Simulation summary

[DFT (PBEsol)] tetragonal Cu2CaO4 (No. 88), -4.5% (001) biaxial strain, out-of-plane dimension fixed: energy relative to the unstrained structure = 39.65 meV per atom, average in-plane stress (σ_xx + σ_yy)/2 (tensile > 0) = -13.78 GPa
[DFT (PBE)] rhombohedral ordered AlP0.5As0.5 (No. 160), (0001)-plane biaxial strain: -1.2%: energy relative to the unstrained structure = 3.482 meV per atom, average in-plane stress (σ_xx + σ_yy)/2 (tensile > 0) = -2.092 GPa
[r2SCAN meta-GGA] orthorhombic ordered Sn0.5Ge0.5S1.5Se0.5 (No. 46), (001)-plane biaxial strain: -1.5%: energy relative to the unstrained structure = 3.621 meV per atom, average in-plane stress (σ_xx + σ_yy)/2 (tensile > 0) = -1.633 GPa
[rev-vdW-DF2] hexagonal MoSnS2Se2 (No. 187), (0001)-plane biaxial strain: +3%: energy relative to the unstrained structure = 21.84 meV per atom, average in-plane stress (σ_xx + σ_yy)/2 (tensile > 0) = 5.295 GPa
[r2SCAN meta-GGA] orthorhombic ordered SnS0.25Se0.5Te0.25 (No. 47), +4.5% shear, axes [001] and [010]: energy relative to the unstrained structure = 1.752 meV per atom, shearing stress = 0.497 GPa
[SCAN] CuPt-ordered Ga0.5Al0.5As (No. 160), (0001)-plane biaxial strain: +3.6%: energy relative to the unstrained structure = 29.37 meV per atom, average in-plane stress (σ_xx + σ_yy)/2 (tensile > 0) = 5.427 GPa
[r2SCAN+D3(BJ)-ATM] trigonal Bi2LaLi3 (No. 164), (0001)-plane biaxial strain: -2%: energy relative to the unstrained structure = 5.958 meV per atom, average in-plane stress (σ_xx + σ_yy)/2 (tensile > 0) = -2.046 GPa
[CHGNet 0.3.0 (machine-learned potential)] monoclinic Cu2Ni2Ru (No. 12), (100)-plane biaxial strain: -1.5%: energy relative to the unstrained structure = 4.093 meV per atom, average in-plane stress (σ_xx + σ_yy)/2 (tensile > 0) = -3.750 GPa
[MACE-MPA-0 (machine-learned potential)] CuO (P42/mmc), -2.25% biaxial strain in the (001) plane, other dimensions held: energy relative to the unstrained structure = 9.137 meV per atom, average in-plane stress (σ_xx + σ_yy)/2 (tensile > 0) = -6.082 GPa
[DFT-LDA] ordered Al0.5In0.25Ga0.25Te0.25Se0.75, nanosheet, biaxial strain ε_∥ = +2%: energy relative to the unstrained structure = 6.624 meV per atom, mean in-plane 2D stress (positive = tensile) = 1.592 N/m
[DFT (PBEsol)] monoclinic NiPt5Ge2Si2 (No. 8), -3% (001) biaxial strain, out-of-plane dimension fixed (remark: doubtful: it includes the strain energy of another functional's geometry): energy relative to the unstrained structure = 68.13 meV per atom
[PET-OMAD-S (machine-learned potential)] monoclinic Nb3AsP2 (No. 5), (001)-plane biaxial strain: -1.6%: energy relative to the unstrained structure = 10.34 meV per atom, average in-plane stress (σ_xx + σ_yy)/2 (tensile > 0) = -6.678 GPa
[PET-OMat-S (machine-learned potential)] hexagonal TlFe3Te3 (No. 176), +1% [0001] uniaxial strain: energy relative to the unstrained structure = 0.329 meV per atom, σ_uniaxial (tensile > 0) = 0.449 GPa
[DFT (PBE)] orthorhombic ordered W0.5Mo0.5O3 (No. 35), +2% [100] uniaxial strain: energy relative to the unstrained structure = 2.048 meV per atom, σ_uniaxial (tensile > 0) = 2.254 GPa
[DFT (PBE)] tetragonal NiCoTiSi6 (No. 107), +4.5% strain along [100], no Poisson relaxation: energy relative to the unstrained structure = 17.57 meV per atom, σ_uniaxial (tensile > 0) = 8.981 GPa
[PET-OMat-S (machine-learned potential)] Mn3O4 (Fdd2), -0.8% uniaxial strain along [001] (remark: doubtful): energy relative to the unstrained structure = 0.208 meV per atom, σ_uniaxial (tensile > 0) = -0.592 GPa